crystal  space group  system  functional  remark  result
cubic BN  -  H interstitial ($\mathrm{H_{i}}$), defects of charge -1, ignoring scattering from mobile carriers  HSE06 (partly with r2SCAN force constants) + T-matrix and Boltzmann transport  the same calculation in r2SCAN missed its lab check on dopants that give free carriers; the defect's scattering is probably a little low  κ$_L$ at 300 K with 1 × 10¹⁷ defects/cm³ 903 W m-1 K-1; k$_L$ (300 K, defect conc. 1e18 cm⁻³) 889 W m-1 K-1; κ$_L$ at 300 K with 1 × 10¹⁹ defects/cm³ 781 W m-1 K-1; lattice thermal conductivity at 300 K for a defect concentration of 1 × 10²⁰ cm⁻³ 472 W m-1 K-1; lattice part of the thermal conductivity at 300 K with 1 × 10²¹ defects per cm³ 214 W m-1 K-1
GaAs  -  substitutional F impurity at the As site (FAs), q = +2, F relaxed off-site, no electron–phonon scattering, defect density 1e20 cm⁻³  r2SCAN + T-matrix and Boltzmann transport  this method missed its lab check on dopants that give free carriers  lattice thermal conductivity κ$_L$ at 300 K in the mass-only approximation for defect scattering 37.0 W m-1 K-1
GaN  -  substitutional Sn impurity at the Ga site (SnGa), N$_{defect}$ = 1e20 cm^-3, charge state +1, free-carrier scattering omitted  HSE06 (partly with r2SCAN force constants) + T-matrix and Boltzmann transport  the same calculation in r2SCAN missed its lab check on dopants that give free carriers; the defect's scattering is probably a little low  phonon thermal conductivity normal to the c-axis at 300 K 165 W m-1 K-1; lattice thermal conductivity along the c axis at 300 K 158 W m-1 K-1
Si  -  Zn interstitial ($\mathrm{Zn_{i}}$), uncharged  HSE06 (partly with r2SCAN force constants) + T-matrix and Boltzmann transport  the same calculation in r2SCAN missed its lab check; from a small supercell, whose images affect the defect strongly  κ$_L$ at 300 K with 1 × 10¹⁷ defects/cm³ 173 W m-1 K-1; k$_L$ (300 K, defect conc. 1e18 cm⁻³) 167 W m-1 K-1; κ$_L$ at 300 K with 1 × 10¹⁹ defects/cm³ 140 W m-1 K-1; lattice thermal conductivity at 300 K for a defect concentration of 1 × 10²⁰ cm⁻³ 79.7 W m-1 K-1; lattice part of the thermal conductivity at 300 K with 1 × 10²¹ defects per cm³ 30.3 W m-1 K-1
rutile GeO2  P42/mnm  S on O's site, neutral, 1e20 defects/cm³, averaged over directions  PBEsol (partly with r2SCAN force constants) + T-matrix and Boltzmann transport  the same calculation in r2SCAN missed its lab check  lattice thermal conductivity κ$_L$ at 300 K in the mass-only approximation for defect scattering 43.8 W m-1 K-1; LTC at 300 K with the defect modelled solely by changes in interatomic force constants 36.3 W m-1 K-1
c-In$_2$O$_3$  -  substitutional As impurity at the O site (AsO), off-centre As configuration with q = +1, phonon–electron scattering omitted  PBEsol (partly with r2SCAN force constants) + T-matrix and Boltzmann transport  the same calculation in r2SCAN missed its lab check on dopants that give free carriers; the defect's scattering is probably a little low  κ$_L$ at 300 K with 1 × 10¹⁷ defects/cm³ 12.8 W m-1 K-1; k$_L$ (300 K, defect conc. 1e18 cm⁻³) 12.7 W m-1 K-1; κ$_L$ at 300 K with 1 × 10¹⁹ defects/cm³ 12.1 W m-1 K-1; lattice thermal conductivity at 300 K for a defect concentration of 1 × 10²⁰ cm⁻³ 9.07 W m-1 K-1
Ge  -  substitutional Zr atom (ZrGe), charge state 0, optimized geometry with off-center Zr, 1E20 defects/cc  PBEsol (partly with r2SCAN force constants) + T-matrix and Boltzmann transport  the same calculation in r2SCAN missed its lab check; from a small supercell, whose images affect the defect strongly; the host's gap nearly or wholly closes in this functional  lattice thermal conductivity κ$_L$ at 300 K in the mass-only approximation for defect scattering 48.8 W m-1 K-1; LTC at 300 K with the defect modelled solely by changes in interatomic force constants 24.7 W m-1 K-1
rutile SnO2  P42/mnm  Hf on Sn's site, neutral, 1e20 defects/cm³, averaged over directions  r2SCAN + T-matrix and Boltzmann transport  this method missed its lab check  k$_L$ (T = 300 K, boundary scattering length 20 nm) 11.0 W m-1 K-1; k$_L$ (T = 300 K, boundary scattering length 100 nm) 19.9 W m-1 K-1; k$_L$ (T = 300 K, boundary scattering length 1000 nm) 30.3 W m-1 K-1
C  Fd$\bar{3}$m  substitutional Zr atom (ZrC), charge q = 0, n$_{def}$ = 1×10²⁰ cm⁻³  HSE06 (partly with r2SCAN force constants) + T-matrix and Boltzmann transport  the same calculation in r2SCAN missed its lab check; from a small supercell, whose images affect the defect strongly  k$_L$ (T = 300 K, boundary scattering length 20 nm) 59.6 W m-1 K-1; k$_L$ (T = 300 K, boundary scattering length 100 nm) 147 W m-1 K-1; k$_L$ (T = 300 K, boundary scattering length 1000 nm) 250 W m-1 K-1
alpha-BeO  -  substitutional Si impurity at the Be site (SiBe), q = +2, without phonon-carrier scattering, orientational average  HSE06 (partly with r2SCAN force constants) + T-matrix and Boltzmann transport  the same calculation in r2SCAN missed its lab check on dopants that give free carriers; the defect's scattering is probably a little low  κ$_L$ at 300 K with 1 × 10¹⁷ defects/cm³ 382 W m-1 K-1; k$_L$ (300 K, defect conc. 1e18 cm⁻³) 378 W m-1 K-1; κ$_L$ at 300 K with 1 × 10¹⁹ defects/cm³ 341 W m-1 K-1; lattice thermal conductivity at 300 K for a defect concentration of 1 × 10²⁰ cm⁻³ 203 W m-1 K-1; lattice part of the thermal conductivity at 300 K with 1 × 10²¹ defects per cm³ 81.7 W m-1 K-1
4H-SiC  -  substitutional Mg impurity at the Si site (MgSi), polytype 4H, cubic (k) Si site, charge state -2, N$_{def}$ = 1E20 cm^-3, direction-averaged, carrier scattering of phonons omitted  PBEsol (partly with r2SCAN force constants) + T-matrix and Boltzmann transport  the same calculation in r2SCAN missed its lab check on dopants that give free carriers; the defect's scattering is probably a little low  k$_L$ (T = 300 K, boundary scattering length 20 nm) 26.4 W m-1 K-1; k$_L$ (T = 300 K, boundary scattering length 100 nm) 62.8 W m-1 K-1; k$_L$ (T = 300 K, boundary scattering length 1000 nm) 142 W m-1 K-1
zinc-blende AlP  F-43m  Zn on Al's site, charge -1, no free-carrier scattering, 1e20 defects/cm³  r2SCAN + T-matrix and Boltzmann transport  this method missed its lab check on dopants that give free carriers  lattice thermal conductivity κ$_L$ at 300 K in the mass-only approximation for defect scattering 67.2 W m-1 K-1
GaInZnO$_4$  R3m  substitutional Hf impurity at the Ga site (HfGa), ordered approximant, 1e20 defects/cc, each with charge +1, excl. free-carrier scattering, directional avg.  r2SCAN + T-matrix and Boltzmann transport  this method missed its lab check on dopants that give free carriers; the real, disordered material conducts heat much less well  lattice thermal conductivity κ$_L$ at 300 K in the mass-only approximation for defect scattering 21.7 W m-1 K-1
monoclinic HfO$_2$  -  substitutional F impurity at the O site (FO), three-coordinate oxygen site, charge state +1, defect density 1 × 10^20 cm^-3, without electron-phonon scattering, unit cell with a < b < c  HSE06 (partly with r2SCAN force constants) + T-matrix and Boltzmann transport  the same calculation in r2SCAN missed its lab check on dopants that give free carriers; the defect's scattering is probably a little low; the host's anharmonic force constants fit less well than usual  a-axis phonon thermal conductivity at 300 K 12.9 W m-1 K-1; lattice thermal conductivity along the b axis at 300 K 13.7 W m-1 K-1; lattice thermal conductivity perpendicular to the ab plane at 300 K 11.0 W m-1 K-1
beta-Ga2O3  C2/m  Co on Ga's site, octahedral Ga site, neutral, 1e20 defects/cm³, averaged over directions  HSE06 (partly with r2SCAN force constants) + T-matrix and Boltzmann transport  the same calculation in r2SCAN missed its lab check  k$_L$ (T = 300 K, boundary scattering length 20 nm) 5.42 W m-1 K-1; k$_L$ (T = 300 K, boundary scattering length 100 nm) 8.69 W m-1 K-1; k$_L$ (T = 300 K, boundary scattering length 1000 nm) 13.0 W m-1 K-1
AlN  -  substitutional Sn impurity at the Al site (SnAl), N$_{defect}$ = 1e20 cm^-3, charge state -1, free-carrier scattering omitted  HSE06 (partly with r2SCAN force constants) + T-matrix and Boltzmann transport  the same calculation in r2SCAN missed its lab check on dopants that give free carriers; the defect's scattering is probably a little low  phonon thermal conductivity normal to the c-axis at 300 K 93.0 W m-1 K-1; lattice thermal conductivity along the c axis at 300 K 99.8 W m-1 K-1
β-Si$_3$N$_4$  P6$_3$/m  substitutional C impurity at the N site (CN), threefold-axis N site (2c), charge state 0, 1 unpaired spin, defect density 1 × 10^20 cm^-3  HSE06 (partly with r2SCAN force constants) + T-matrix and Boltzmann transport  the same calculation in r2SCAN missed its lab check; leaves out scattering by the defect's spin or reorientation; this method makes the pure crystal's conductivity far too high  phonon thermal conductivity normal to the c-axis at 300 K 126 W m-1 K-1; lattice thermal conductivity along the c axis at 300 K 281 W m-1 K-1
alpha-Al$_2$O$_3$  -  substitutional P impurity at the Al site (PAl), off-centre P configuration, q = -2, n$_{def}$ = 1 × 10^20 cm^-3, phonon–electron scattering omitted, directional avg.  HSE06 (partly with r2SCAN force constants) + T-matrix and Boltzmann transport  the same calculation in r2SCAN missed its lab check on dopants that give free carriers; the defect's scattering is probably a little low  k$_L$ (T = 300 K, boundary scattering length 20 nm) 9.54 W m-1 K-1; k$_L$ (T = 300 K, boundary scattering length 100 nm) 14.3 W m-1 K-1; k$_L$ (T = 300 K, boundary scattering length 1000 nm) 20.6 W m-1 K-1
GaP  -  substitutional Ge impurity at the P site (GeP), N$_{defect}$ = 1e20 cm^-3, charge state -1, free-carrier scattering omitted  PBEsol (partly with r2SCAN force constants) + T-matrix and Boltzmann transport  the same calculation in r2SCAN missed its lab check on dopants that give free carriers  lattice thermal conductivity κ$_L$ at 300 K in the mass-only approximation for defect scattering 68.1 W m-1 K-1
cubic BP  -  substitutional Hf impurity at the B site (HfB), off-centre Hf configuration with q = +1, phonon–electron scattering omitted  PBEsol (partly with r2SCAN force constants) + T-matrix and Boltzmann transport  the same calculation in r2SCAN missed its lab check on dopants that give free carriers; rough, as it's largely extrapolated to long waves; from a small supercell, whose images affect the defect strongly  lattice part of the thermal conductivity at 300 K with 1 × 10²¹ defects per cm³ 24.9 W m-1 K-1
zinc-blende GeSi  F-43m  N on Ge's site, ordered model, neutral, 1 unpaired electron, N relaxed off the site  r2SCAN + T-matrix and Boltzmann transport  this method missed its lab check; leaves out scattering by the defect's spin or reorientation; the real, disordered material conducts heat much less well  κ$_L$ at 300 K with 1 × 10¹⁷ defects/cm³ 127 W m-1 K-1; k$_L$ (300 K, defect conc. 1e18 cm⁻³) 124 W m-1 K-1; κ$_L$ at 300 K with 1 × 10¹⁹ defects/cm³ 101 W m-1 K-1; lattice thermal conductivity at 300 K for a defect concentration of 1 × 10²⁰ cm⁻³ 46.7 W m-1 K-1; lattice part of the thermal conductivity at 300 K with 1 × 10²¹ defects per cm³ 15.7 W m-1 K-1
wurtzite ZnO  P63mc  N on O's site, charge -1, no free-carrier scattering, averaged over directions  HSE06 (partly with r2SCAN force constants) + T-matrix and Boltzmann transport  the same calculation in r2SCAN missed its lab check on dopants that give free carriers; the defect's scattering is probably a little low  κ$_L$ at 300 K with 1 × 10¹⁷ defects/cm³ 54.1 W m-1 K-1; k$_L$ (300 K, defect conc. 1e18 cm⁻³) 54.1 W m-1 K-1; κ$_L$ at 300 K with 1 × 10¹⁹ defects/cm³ 53.8 W m-1 K-1; lattice thermal conductivity at 300 K for a defect concentration of 1 × 10²⁰ cm⁻³ 51.1 W m-1 K-1; lattice part of the thermal conductivity at 300 K with 1 × 10²¹ defects per cm³ 37.4 W m-1 K-1
c-BAs  -  substitutional La impurity at the B site (LaB), neutral charge state, relaxed off-site La configuration  r2SCAN + T-matrix and Boltzmann transport  this method missed its lab check; rough, as it's largely extrapolated to long waves; rough, as an atom is too loosely held to be harmonic; its structure depends on the supercell's size  lattice part of the thermal conductivity at 300 K with 1 × 10²¹ defects per cm³ 18.3 W m-1 K-1
GaSb  -  substitutional Zn impurity at the Ga site (ZnGa), N$_{defect}$ = 1e20 cm^-3, charge state -1, free-carrier scattering omitted  PBEsol (partly with r2SCAN force constants) + T-matrix and Boltzmann transport  the same calculation in r2SCAN missed its lab check on dopants that give free carriers; the defect's scattering is probably a little low; the host's gap nearly or wholly closes in this functional  k$_L$ (T = 300 K, boundary scattering length 20 nm) 3.93 W m-1 K-1; k$_L$ (T = 300 K, boundary scattering length 100 nm) 8.76 W m-1 K-1; k$_L$ (T = 300 K, boundary scattering length 1000 nm) 17.8 W m-1 K-1